DFT results

MoO2Cl2* + Si* → MoO2Cl* + SiCl* on Mo(321) by rev-vdW-DF2 (remark: this method missed its lab check) -> activation barrier from the separately adsorbed reactants 1.14 eV
clean rutile TiO2(110) surface, etch step *OH + *OH → *O + H2O(g) (H2O forming from OH and a neighbouring OH; once the site has reacted with 2 HF), cell area 1.15 nm² by r²SCAN+rVV10 (remark: not checked against measurements; sensitive to the slab's thickness; the initial surface may have a lower form) -> activation barrier 1.38 eV, reverse barrier (from the adsorbed products) 0.87 eV
Ga-Zn-O in the amorphous phase (Ga:Zn at. ratio 1:5), Zn atom (bonded to 3 O and 1 H; to 4 O without the defect; 1.75 Å from the defect) at an O vacancy holding two H (charge 0; as two H on metals; the missing O was bonded to 4 Zn; nearest metals Zn at 1.7 Å, Zn at 1.8 Å, Zn at 2.8 Å, Zn at 2.9 Å and Zn at 3.7 Å) by LAK on r²SCAN geometries (remark: such values missed their lab check; a learned potential made the glass) -> quadrupole coupling C_Q of ⁶⁷Zn 17.0 MHz
OZn (space group P63mc), shear displacement of 1/3[1-100] across the (0001) slip plane, glide set by HSE06 on r²SCAN geometries (remark: not checked against measurements) -> unstable stacking fault energy (relaxed only along the normal) 1020 mJ/m², fault energy after the whole slip (relaxed only along the normal) 82.3 mJ/m²
interstitial N at the coincidence interface of B20 CoSi(001) with O-terminated α-quartz SiO2(0001), one solute per 1.54 nm² of interface, lattice-matched at 8:7 surface cells with a 0° twist, mismatch strain of 2.9% and 1.8% taken up by SiO2 by DFT-PBEsol (remark: not checked against measurements; an idealized interface, with no sites tried inside the SiO2; the partner has distorted; the host has moments that may be an artifact; the interface was relaxed in a higher electronic state) -> segregation energy from an interstitial site in bulk CoSi (negative if bound) (most stable site) -3.51 eV
isolated system of one neutral cobalt atom and one neutral iodine atom, lowest electronic state found, unrestricted calculation by scalar-relativistic r²SCAN -> expectation value of S² (1.3 Å apart) 2.01, expectation value of S² (1.4 Å apart) 2.01, expectation value of S² (1.5 Å apart) 2.01, expectation value of S² (1.6 Å apart) 2.01, expectation value of S² (1.8 Å apart) 2.01, expectation value of S² (2 Å apart) 2.01
gas-phase DI channel e⁻ + CuCl(C2H4) → 2e⁻ + Cu(C2H4)⁺ + Cl by B2GP-PLYP-D3(BJ)//ωB97X-D3(BJ) (remark: not checked against measurements) -> thermochemical threshold energy at 0 K 11.05 eV
non-crystalline SiO2 with 4.1 surface OH groups per square nanometer, reaction [C5H12O2Si]H* + RuO4 → [C5H12O2Si]ORuO2(OH)* at a full inhibitor layer of trimethoxy(propyl)silane (bound by Si(nPr)(OMe)3 + H* → SiC5H13O2* + CH4O; 2.8 per nm²), less one molecule per cell,, supercell area of 1.45 nm² by HSE06-D3(BJ)//r²SCAN+rVV10 (remark: not checked against measurements; its electronic state is in doubt; one patch of a glass that a learned potential made; the slab has a lower form) -> transition-state energy (relative to the separated reactants) 0.28 eV, activation barrier (from the adsorbed state) 0.97 eV
2H-AlN, Ru_Al, spin magnetic moments of 2 and 3 μB in charge states -1 and -2, respectively by DD-r²SCAN (remark: the spin is unsure; a lower electronic state was found; such values missed their lab check) -> vertical emission energy if radiative (electron capture at charge -1) 0.89 eV, vertical photoionization energy (electron release from charge -2) 3.01 eV, vertical emission energy if radiative (hole capture at charge -2) 3.64 eV, vertical photoionization energy (hole release from charge -1) 5.75 eV
amorphous oxide with a metal composition of In:Ga:Zn = 10:1:1, O atom (bonded to 3 In; to 4 In without the defect; 1.43 Å from the defect) at interstitial H (charge +1; as a hydroxyl; nearest metals In at 2.5 Å, In at 2.6 Å, In at 2.8 Å, In at 2.9 Å and In at 2.9 Å) by HSE06 on r²SCAN geometries (remark: such values missed their lab check; a learned potential made the glass; the structure isn't a minimum in HSE06; includes a lasting rearrangement of the glass) -> quadrupole coupling C_Q of ¹⁷O -2.28 MHz
loss of one H atom from adsorbed CH3NHCH to the W(110) surface, leaving CH3NHC* and H* by optB88-vdW//rev-vdW-DF2 (remark: the same calculation in rev-vdW-DF2 missed its lab check) -> activation barrier from the adsorbed reactant 0.30 eV
gaseous Zn(allyl)Cl, name: (allyl)chlorozinc by ωB97M-V//ωB97X-D3(BJ) -> C 2p share of the orbital emptied by vertical ionization 84 %, Zn 4s share of the orbital emptied by vertical ionization 7 %, root-mean-square radius of the orbital emptied by vertical ionization 1.9 Å
isolated system of one neutral iron atom and one neutral ruthenium atom, lowest state identified, atoms colliding head-on, vs. initial relative kinetic energy by scalar-relativistic MP2 (remark: not checked against measurements; less sure, as one determinant describes the pair poorly) -> distance of closest approach (at 100 eV) 0.999 Å
an O vacancy near the interface of orthorhombic Hf0.5Zr0.5O2(100) on amorphous Al2O3, 0.0 Å into the amorphous Al2O3 from interface 1, total charge 0, reaction: among the atoms of the O vacancy + H2, a step that breaks Al-H and Al-H and forms Zr-H and Hf-H by DFT-HSE06 (remark: one path at one site in one model; not checked against measurements) -> energy of the initial state relative to the neutral site alone and H2 in the gas -1.20 eV
N3Ta4 (space group I4/mmm), aluminum diffusing by the vacancy mechanism, ordered alloy, substitutional on the Ta site, paired with a Ta vacancy by optB86b-vdW on r²SCAN geometries (remark: not checked against measurements) -> solute-vacancy binding energy (positive if they attract) 0.12 eV
the gas-phase dissociative electron attachment e⁻ + SnH(OMe) → Sn(OMe)⁻ + H by B2GP-PLYP-D3(BJ)//ωB97X-D3(BJ) (remark: not checked against measurements) -> thermochemical threshold energy at 0 K 1.71 eV